First-principles data

| crystal | system | functional | N↑ − N↓ in the atom's Voronoi cell [electrons] |
|---|---|---|---|
| Si-I | lattice vacancy paired with Li in an interstitial position (V_Si–Li_i), charge +1, spin 1, about Cs symmetry, nucleus: Si with 4 Si at 2.35 to 2.36 Å, 3.66 Å from the atom with the most spin, mean of 2 alike | r2SCAN on HSE06 geometries | 0.034 |